Calculated properties

CaRuC (space group P4/nmm, no. 129)
functional: DFT (r2SCAN)
volume: 19.0 Å³ per atom

IrNi3CuAl5 (space group P4mm, no. 99)
functional: r²SCAN+rVV10
computed band gap: 0.00 eV

Ca2Pt3Zn (space group R-3m), neutral Pt vacancy, 24-atom cell
functional: DFT (LDA)
density of states within about 0.4 eV of the Fermi level: 0.376 states/eV per atom

Zn2HfSnO6 (space group P2_1/c, no. 14)
functional: LAK
remark: doubtful: it includes the strain energy of another functional's geometry
energy of mixing from ZnHfO3 and ZnSnO3 in the Pnma structure: 0.036 meV/atom